## barium zirconium phosphide BaZrP2 (R-3m), (11-20) surface, t_film = 9.8 Å
vdW-DF-cx results
remark: doubtful: it includes the strain energy of another functional's geometry
surface energy γ: 1.11 J/m^2

## intermetallic Ta3Al2 (P4/mbm)
EAM (force field) results
bulk elastic modulus: 166 GPa

## Ru2IrCo4 (R3m), (11-20) surface, 5.2 Å film
vdW-DF-C09 results
density of states within about 0.2 eV of the Fermi energy: 1.460 states/eV per atom
spin polarisation near the Fermi level: -15.12 %
maximum local spin moment: 1.761 μB

## barium ruthenium germanide BaRu2Ge2 (Fddd), (010) surface, t_film = 15.7 Å
PBEsol results
density of states within about 0.2 eV of the Fermi energy: 0.585 states/eV per atom